* Ca2IrPtN2 (Pmmm): LDA theoretical band gap 0.00 eV
* Ti2N (P-31m), (11-20)-oriented surface, slab thickness = 10.2 Å: MACE-MPA-0 (machine-learned potential) surface energy γ 2.49 J/m^2
* ZrTi3Co4Ni4Zn4 (I222): PBEsol (remark: doubtful: the cell and its end members may not have kept one structure) ΔH_mix relative to TiCoNiZn (I-4m2) and ZrCoNiZn (I-4m2) 7.106 meV atom⁻¹
* Ti5Rh4Pt (P4/mmm), (110)-oriented surface, slab thickness = 8.2 Å: r2SCAN electronic density of states near the Fermi level (within about 0.2 eV) 0.998 states/eV per atom
* K3RbAl4As4O2 (P1): r2SCAN (remark: doubtful) mh* (harmonic average over directions) 0.472 m0
* Y4Zr2As5P (Cm): PBEsol electronic density of states near the Fermi level (within about 0.4 eV) 0.301 states/eV per atom
* In6AlGa3P2As8 (C2): r2SCAN mh* (harmonic average over directions) 0.104 m0, ΔH_mix relative to In3Al2PAs4 (Imm2) and In3Ga2PAs4 (Imm2) 2.179 meV atom⁻¹
* Ir7Rh3 (C2/m), (110) surface, 11.0 Å film: MACE-MPA-0 (machine-learned potential) surface energy γ 2.86 J/m^2
* Au2Cu2Sn (P4/mbm), (100)-oriented surface, slab thickness = 13.8 Å: PBEsol workfunction 4.55 eV
* Rh4Ni (I4/m), (110)-oriented surface, slab thickness = 12.5 Å: HSE06 (remark: doubtful: it includes the strain energy of another functional's geometry) surface energy γ 2.65 J/m^2
* TaCrGaC (P-3m1): PET-OMat-S (machine-learned potential) lowest ω_opt(Γ) (< 0 if imaginary) 77.81 cm^-1
* Cu3Si, (0001) slab, thickness: approx. 8 Å: PBEsol electronic density of states near the Fermi level (within about 0.2 eV) 0.277 states/eV per atom
* Ra2ZrSnO6 (Fm-3m), neutral Ra-on-Zr antisite, 40-atom cell, from the pure elements: rev-vdW-DF2 (remark: doubtful: it includes the strain energy of another functional's geometry) E_f 11.11 eV
* ZnSnPSb (Cc), (010)-oriented surface, slab thickness = 12.7 Å: TM (remark: doubtful: it includes the strain energy of another functional's geometry) surface energy γ 0.62 J/m^2
* β′-MoO3, substitutional Cd impurity at the Mo site (4-fold site), sublattice concentration 1/8: r2SCAN net spin magnetic moment per cell 3.999 Bohr magnetons, largest local magnetic moment (spin contribution) 0.977 Bohr magnetons
* LiNbO3-type ZnTiO3 (R3c), substitutional Ir impurity at the Zn site, sublattice concentration 1/8: PBEsol energy of substitution 3.72 eV
* D019 Ni3In, substitutional Al impurity at the In site, sublattice concentration 1/6: OFR2 (remark: doubtful) net spin magnetic moment per cell 3.493 Bohr magnetons
* Co2Se3, (0001) slab, roughly 10 Å in thickness, outermost Co sites occupied by Cr: r2SCAN (remark: doubtful: the cells may differ in a second way, such as a distortion that only some of them made, so their differences needn't come from the stated change) workfunction 5.53 eV
* Cu2HfS2Se (P-1), As substituting for Se, 1 in 4: r2SCAN theoretical largest Eg near the Fermi energy 0.472 eV, theoretical HOMO-LUMO energy gap ΔEHL 0.000 eV
* NbW3Rh4Ni8 (I4/mmm): WC electronic density of states near the Fermi level (within about 0.4 eV) 1.001 states/eV per atom
* Mg4La2AuAg (Amm2), (110) surface, 9.9 Å film: r2SCAN+SOC (remark: doubtful: it includes the strain energy of another functional's geometry) surface energy γ 1.14 J/m^2
* Mg2ZnN2 (I4/mmm), (110)-oriented surface, slab thickness = 11.1 Å: rev-vdW-DF2 CBM depth below vacuum 3.68 eV
* PtAu2Zn (P4mm), substitutional Cu impurity at the Zn site, sublattice concentration 1/8: SCAN+rVV10 electronic density of states near the Fermi level (within about 0.4 eV) 0.295 states/eV per atom
* Ca2HfIr3 (P63/mmc), (10-10)-oriented surface, slab thickness = 9.8 Å: vdW-DF-C09 (remark: doubtful: it includes the strain energy of another functional's geometry) surface energy γ 1.87 J/m^2
* TiMoCu (P4/nmm), (100)-oriented surface, slab thickness = 6.2 Å: r2SCAN workfunction 3.73 eV
* CrIr2 (P-62m), (10-10)-oriented surface, slab thickness = 12.4 Å: PBEsol surface energy γ 2.97 J/m^2
* CdZn2S3 (P31m), (10-10) surface, 17.5 Å film: HSE06 theoretical band gap 3.02 eV
* In2Ga3P3S3 (Pm), neutral S interstitial, 33-atom cell, from the pure elements: PBEsol E_f 0.46 eV
* Ta7Mo (P4/mmm), Hf substituting for Mo, 1 in 4: HSE06 electronic density of states near the Fermi level (within about 0.4 eV) 0.986 states/eV per atom
* BeZn2SeTe2 (P3m1), (11-20)-oriented surface, slab thickness = 10.2 Å: HSE06 ionisation energy 5.90 eV
* La2Ni2Ga (P4/mbm), (100)-oriented surface, slab thickness = 3.6 Å: mBEEF workfunction 2.37 eV
* Fr2Tl3I5 (C2/m), neutral Tl vacancy (5-fold site), 30-atom cell: r2SCAN mean outward NN displacement Δr around the defect 0.083 angstrom, displacement d_max of the most displaced host atom 0.277 angstrom